amorphous InGaZnO_x (In/Ga/Zn molar ratio 5/1/6), O atom (of a hydroxyl; neighbours Zn at 1.96 Å (which has 4 O), Ga at 2.15 Å (5 O), In at 2.31 Å (5 O); H at 0.991 Å; 0.99 Å from the defect) at interstitial H (charge -1; as a hydroxyl; nearest metals Ga at 2.4 Å, In at 2.5 Å, Ga at 2.5 Å, Zn at 2.6 Å and Zn at 2.6 Å)
functional: DFT-r2SCAN
remark: such values missed their lab check; a learned potential made the glass; it may ionize in a larger cell; metals trap two of the electrons, and in HSE06 such forms are almost never as stable as charge +1; includes a lasting rearrangement of the glass
¹⁷O quadrupolar coupling constant C_Q: -5.04 MHz
electric field gradient asymmetry parameter: 0.55

monoclinic hafnium oxide (space group P2$_1$/c), substitutional Sc on the Hf site complexed with substitutional In on the Hf site, charge -1, spin 1/2, about C1 symmetry
functional: DD-PBE0 on HSE06 geometries
remark: a lower, rearranged state exists
total spin-up minus spin-down population of the Hf atoms: -0.01 electrons
total spin-up minus spin-down population of the In atoms: 0.00 electrons
total spin-up minus spin-down population of the O atoms: 1.02 electrons
total spin-up minus spin-down population of the Sc atoms: -0.01 electrons

cubic ordered Mg$_{0.75}$Cd$_{0.25}$Te (space group P-43m), substitutional B on the Te site, an ordered alloy, in the growth that favours it most, with chemical potentials relative to the elements of -0.04 eV for B and -1.03 eV for Te
functional: r2SCAN+rVV10 with HSE06 band edges
remark: not checked against measurements
formation energy ΔE$_f$ with the Fermi level at the center of the bandgap: 4.95 eV

α-PdCl2(110), reaction PdI* + Cl* → Pd vacancy + PdClI(g) at a top Pd atom (originally bonded to 4 Cl), 1.55 nm² cell
functional: RPBE//r2SCAN+rVV10
remark: not checked against measurements; another spin state is close in energy
E$_{des}$ of the etch product: 2.32 eV

low quartz (silica), substitutional Sn on the Si site complexed with substitutional Ge on the Si site, charge -1, spin 1/2, about C1 symmetry, nucleus: O with 1 Si at 1.59 Å and 1 Sn at 2.02 Å, 2.02 Å from the atom with the most spin
functional: PBEsol on HSE06 geometries
remark: a lower, rearranged state exists
a$_{iso}$(¹⁷O): -110 MHz
anisotropic part b of the ¹⁷O hyperfine interaction (A∥ = a$_{iso}$ + 2b): -24.0 MHz
∫(ρ↑ − ρ↓) dV over the atom's Voronoi cell: 0.158 electrons

amorphous In-Zn-O with In:Zn = 5:1, Zn atom (bonded to 4 O at 1.97 to 2.04 Å), defect-free, quenched sample 3
functional: DFT-r2SCAN
remark: such values missed their lab check; a learned potential made the glass
⁶⁷Zn NQCC (C_Q): 16.5 MHz
electric field gradient asymmetry parameter: 0.37

zinc-blende GaAs (space group F-43m), Pt on Ga's site, charge 0, spin 3/2, about Td symmetry, nucleus: Ga with 4 As at 2.45 to 2.46 Å, 6.92 Å from the atom with the most spin, mean of 12 alike
functional: DFT-HSE06
remark: the ground state is unsure
∫(ρ↑ − ρ↓) dV over the atom's Voronoi cell: 0.001 electrons
atomic p spin population ρ$_p$ (PAW sphere): 0.001 electrons

BAs:Zn (F-43m, N_Zn = 5.7×10²⁰ cm⁻³, 1.56% of B sites), periodic array of neutral dopants, at the undoped r2SCAN lattice, no spin-orbit coupling
functional: LAK on r2SCAN geometries
remark: not checked against measurements; the mass is rough, as the band is strongly mixed
folding-corrected band slope dE/dk at the Fermi surface relative to the undoped band's: 0.88

reaction Ru(C2H5)Cp(CO)* → Ru(C2H5)(CO)* + (Cp)* on Ru(10-11)
functional: rev-vdW-DF2
remark: this method missed its lab check; a bond is so stretched that an adsorbate may be little more than its pieces; only an estimate, as no saddle converged
activation energy from the adsorbed reactant: 0.10 eV

Ti-N bond cleavage of TiF$_3$-NH$_2$ by aqueous HO$_2$⁻ with retention of its O-O bond, as a cluster model of the oxidised surface of a nitride of Ti, 3 further explicit waters, etchant at 1 mol/L, a path on which the metal first binds the new group
functional: PBE0-D3(BJ)/SMD//B3LYP-D4
remark: this method missed its lab check; the metal has fewer neighbors than in many solids, so may react far more easily than its film; the metal may hold too few waters; ωB97M-V's barriers on metals are below measured ones
activation free energy at 25 °C (largest rise from the reactants or any earlier minimum): 36.7 kJ mol⁻¹
per-bond log10 TST rate (rate in s⁻¹) for 1 M etchant at T = 25 °C: 6.4

hexagonal tantalum diboride (TaB$_2$) (space group P6/mmm), interstitial F, under 1 bar each of HF and H2, if no compound forms
functional: PBEsol on rescaled r2SCAN geometries
remark: not checked against measurements; the real crystal is probably full of vacancies, unlike this ideal one
base-10 logarithm of the solid solubility of fluorine at 100 °C in atoms per matrix atom: -89.6
base-10 logarithm of the solid solubility of fluorine at 400 °C in atoms per matrix atom: -51.9
base-10 logarithm of the solid solubility of fluorine at 800 °C in atoms per matrix atom: -34.3

gas-phase dissociative ionization e⁻ + Sc(OEt)3 → Sc(OEt)2 + OEt⁺ (rearranged) + 2 e⁻
functional: ωB97M-V//ωB97X-D3(BJ)
remark: not checked against measurements
thermochemical reaction threshold ΔE(0 K): 11.10 eV

amorphous InGaZnO_x (In/Ga/Zn molar ratio 1/4/1), O atom (bonded to 2 Ga and 1 Zn; 2.88 Å from the defect) at an O vacancy holding two H (charge 0; as two H on metals; the missing O was bonded to 3 Ga; nearest metals Ga at 2.1 Å, Ga at 2.3 Å, Ga at 2.9 Å, Zn at 3.0 Å and Ga at 3.2 Å)
functional: DFT-r2SCAN
remark: not checked against measurements; a learned potential made the glass; includes a lasting rearrangement of the glass; with the core hole its sign may differ
ΔE$_B$(O 1s, initial state) with respect to the pristine-film O average: -0.73 eV
O 1s binding energy shift without final-state effects, relative to the same atom in the absence of the defect: -0.35 eV

reaction of SiH$_2$(GeH$_3$)–GeH$_3$ (model compound for SiGe) with HF and the H$_3$O⁺ ion that cleaves the Si–Ge linkage in water, 3 further explicit waters, etchant at 1 mol/L, its parts already together, associative path
functional: LC-ωPBE-D3(BJ)/SMD//B3LYP-D4
remark: this method missed its lab check; in ωB97M-V/SMD it lies below a neighboring minimum, so is no barrier from that side
ΔG‡ of TS3 (step with 2 H transfers) with respect to the separated reactants at 25 °C: 137.0 kJ mol⁻¹

short-circuited Rh(110)/ZrO$_2$(100)/Rh(110) capacitor with a tetragonal (P42/nmc) film, 8 cation planes thick, clamped to the polar phase's lattice, pseudocubic indices, fourfold axis in the plane along the polar phase's long axis, fcc Rh strained to fit the film, abrupt single-domain model
functional: r2SCAN+rVV10
remark: not checked against measurements
zero-field surface-normal polarization of the local structure at mid-thickness (cubic fluorite taken as P = 0): 0.2 μC cm⁻²
D (mid-film): 0.2 μC cm⁻²
out-of-plane lattice strain in the center of the film relative to bulk under the same in-plane strain: 0.2 %

freestanding (001)-oriented ZrO$_2$ thin film 6 cation layers thick, cut from the ferroelectric orthorhombic Pca2_1 phase, polar axis c, 1×2 cell, with 2 × (OH⁻ added on the positive face and H⁺ added on the negative face), doped with 2 Ga for Zr and 1 O vacancy per 53 Å² cell, dopants in the outermost cation layer at the polarization's positive face
functional: one-shot HSE06 on r2SCAN+rVV10 orbitals and geometries
remark: not checked against measurements; includes a lasting rearrangement of the host
dopant solution energy per Ga atom, β-Ga$_2$O$_3$ consumed and monoclinic ZrO$_2$ released: 0.169 eV per Ga

Ga$_2$O$_3$ (amorphous), Ga atom (bonded to 4 O; 3.37 Å from the defect) at interstitial H (charge -1; as H on metal; nearest metals Ga at 1.5 Å, Ga at 2.6 Å, Ga at 3.4 Å, Ga at 3.4 Å and Ga at 3.5 Å)
functional: LAK on r2SCAN geometries
remark: such values missed their lab check; a learned potential made the glass; usually not the lowest form at this charge
⁷¹Ga quadrupole coupling constant (C_Q): -23.7 MHz

clean (111) surface of rhodium, surface Rh atom (bonded to 9 Rh, and to Mo of the adsorbate; level with the adsorbate-free surface's top heavy atom) beside the adsorbed product of the step MoOCl4 → MoOCl3* + Cl*, coverage 1.01 per nm²
functional: r2SCAN ΔSCF on r2SCAN+rVV10 geometries
remark: its lab check passed, but had no case like this; the product may have lower forms
Rh 3d5/2 core-level binding energy relative to E$_F$ (calibrated against one experimental peak): 307.29 eV
binding energy offset of the rhodium 3d5/2 photoemission peak from the substrate's own peak: 0.07 eV
ΔBE_initial(Rh 3d5/2) vs. substrate peak: -0.17 eV
final-state relaxation term in BE(Rh 3d5/2) − BE(substrate Rh 3d5/2): 0.24 eV

the aqueous cleavage of the Si-O bond of SiF3-OSiH3 (a cluster model of SiO2) by HF2⁻, 2 further explicit waters, etchant at 1 mol/L, associative path
functional: ωB97M-V/SMD//B3LYP-D4
remark: this method missed its lab check; rough, as its top isn't a saddle
activation free energy at 25 °C (largest rise from the reactants or any earlier minimum): 26.2 kJ mol⁻¹
per-bond log10 TST rate (rate in s⁻¹) for 1 M etchant at T = 25 °C: 8.2
common logarithm of the per-bond second-order rate constant k$_2$ in L mol⁻¹ s⁻¹ (Eyring theory, 25 °C, infinite dilution): 8.2

C on O's site near the interface of amorphous SiO2 on amorphous InGaZnO4, 2.2 Å into the amorphous InGaZnO4 from interface 2
functional: HISS
remark: one site in one model; one charge is only metastable; the glass itself may hold the carrier; includes a wider rearrangement of the stack; an unsure charge correction; the same calculation in HSE06 missed its lab check
E$_t$ − E$_v$ (+6/+4), a-InGaZnO$_4$: 4.07 eV
E$_t$ − E$_v$ (+6/+2), a-InGaZnO$_4$: 3.82 eV

bare Mo(110), N atom (bonded to 2 C and Si, and to Mo of the surface) of intact adsorbed SiH3(NMe2), coverage 0.89 per nm²
functional: r2SCAN ΔSCF on r2SCAN+rVV10 geometries
remark: not checked against measurements; at best metastable, as a reacted form is lower
core-level N 1s binding-energy shift (relative to N bonded to 2 C and Si in gaseous SiH3(NMe2), after adding the adsorbate-free surface's work function): -0.86 eV
initial-state part of the N 1s shift (relative to N bonded to 2 C and Si in gaseous SiH3(NMe2), after adding the adsorbate-free surface's work function): 1.93 eV
final-state (screening) part of the N 1s shift (relative to N bonded to 2 C and Si in gaseous SiH3(NMe2), after adding the adsorbate-free surface's work function): -2.79 eV

surface dissociation step SiClF$_3$* + * → SiF$_3$* + Cl* on Co/Si-terminated CoSi$_2$(110)
functional: rev-vdW-DF2
remark: not checked against measurements
reaction energy with each species adsorbed separately: -0.79 eV

wurtzite AlN (space group P63mc), Y on Al's site next to Zr on Al's site, charge 0, spin 1/2, about Cs symmetry, nucleus: N with 2 Al at 1.82 Å, 1 Zr at 2.14 Å and 1 Y at 2.17 Å, 2.14 Å from the atom with the most spin
functional: DFT-HSE06
¹⁴N isotropic hyperfine coupling constant: -2.42 MHz
axial part b of the ¹⁴N hyperfine interaction (A∥ = a$_{iso}$ + 2b): 2.27 MHz
C$_Q$(¹⁴N): -1.22 MHz
asymmetry parameter η: 0.56
∫(ρ↑ − ρ↓) dV over the atom's Voronoi cell: 0.070 electrons
atomic s spin population ρ$_s$ (PAW sphere): -0.001 electrons

single antimony atom on the (100) face of copper, unreacted with the surface
functional: RPBE
remark: the same calculation in r2SCAN+rVV10 missed its lab check
energy gain on adsorption of an isolated atom, E(slab) + E(free atom) − E(adatom/slab): 3.02 eV

ferroelectric Pca2_1 Hf$_{0.5}$Zr$_{0.5}$O$_2$(001) film sandwiched between O-terminated IrO$_2$(100) electrodes under short-circuit conditions, 8 cation planes thick, ordered alloy, rutile IrO2 strained to fit the film, abrupt single-domain model, polarization counted from cubic fluorite, with 1 O added for each outermost cation at its top interface, polarized toward the top interface
functional: LDA on r2SCAN+rVV10 geometries
remark: not checked against measurements; carriers spilled into the film in r2SCAN+rVV10, so barriers and fields reflect a pinned band edge, not the interface; the reference film became distorted at an interface
ΔΦ$_{Bn}$ (top interface, vs. stoichiometric interface): 3.07 eV

wurtzite zinc oxide, substitutional Si on the Zn site complexed with substitutional Ag on the Zn site, charge +1, atom: Ag with 4 O at 2.21 to 2.44 Å, part of the defect
functional: PBEsol ΔSCF on r2SCAN geometries
remark: such values missed their lab check, which had only other elements
Ag 3d BE shift referenced to the silver-on-zinc defect with charge -1: 0.96 eV

H$_2$(ads) on (Al,Rh)-terminated RhAl(110) with H preadsorbed at 13.8 nm⁻², 1.01 nm² cell
functional: r2SCAN+rVV10//rev-vdW-DF2
remark: the same calculation in rev-vdW-DF2 missed its lab check on clean surfaces; it may split as it lands; it binds differently on the clean surface
change in adsorbate binding energy from the clean surface (positive = weakened, negative = strengthened): 0.66 eV

zincblende zinc sulfide, substitutional Nb on the Zn site
functional: DFT-r2SCAN
remark: the spin is unsure
on-site magnetic moment of Nb in the 0 charge state, integrated over the PAW sphere: 1.85 μ_B

CHNH* → CNH* + H* step on Al-terminated D0₂₃-ZrAl$_3$(110)
functional: harmonic transition-state theory on rev-vdW-DF2
remark: this method missed its lab check on barriers; a much lower path may exist
log10(k$_f$/s⁻¹) at 200 °C: -0.2
log10(k$_f$/s⁻¹) at 300 °C: 2.2
log10(k$_f$/s⁻¹) at 400 °C: 3.9
log10(k$_{rev}$/s⁻¹) at 300 °C, per site at unit coverages: 7.6

(0001)-oriented α-Al$_2$O$_3$ with a hydroxylated surface (15.3 bridging OH sites/nm²), band of the symmetric Si-Cl stretch of Cl bonded to Si (mixed with the motion of the slab's own bonds; skeletal bend at Al bonded to six O; one mode per cell) at the reacting site after the step O-H* + Si(nPr)Cl3 → O-Si(nPr)Cl2* + HCl, 1.4 nm² cell
functional: r2SCAN+rVV10
remark: such values missed their lab check in r2SCAN+rVV10; the product may have lower forms; less sure, as it couples to atoms that were held
harmonic vibrational frequency: 437 cm-1
harmonic vibrational frequency upon H-to-D isotopic substitution: 439 cm-1

amorphous InGaZnO_x (In/Ga/Zn molar ratio 2/1/3), O atom (neighbours Zn at 1.89 Å (which has 4 O), Zn at 1.92 Å (4 O), In at 2.15 Å (5 O); 3.09 Å from the defect) at an O vacancy holding one H (charge -1; as H on metal; the missing O was bonded to 2 In and 2 Zn; nearest metals In at 2.2 Å, In at 2.3 Å, Zn at 2.4 Å, Ga at 2.9 Å and Zn at 3.0 Å)
functional: r2SCAN ΔSCF
remark: not checked against measurements; a learned potential made the glass; it may ionize in a larger cell; metals trap two of the electrons, and in HSE06 such forms are almost never as stable as charge +1; without the cell's charged background, about 0.2 eV higher per unit of positive charge
ΔBE(O 1s) relative to the O mean in the defect-free film: -0.49 eV

chlorinated rutile TiO2(110), with 2.6 terminal Cl and 2.6 bridging Cl per nm², recoil ejection of Cl from the surface, kick along the outward normal to the Cl atom, which has 1 Cl-Ti bond to the surface and is outermost, 1.15 nm² cell at 0 K
functional: DFT-r2SCAN
remark: on a coarse k-mesh that may miss the band edges
theoretical band-gap energy of the slab before the impulse is applied: 2.15 eV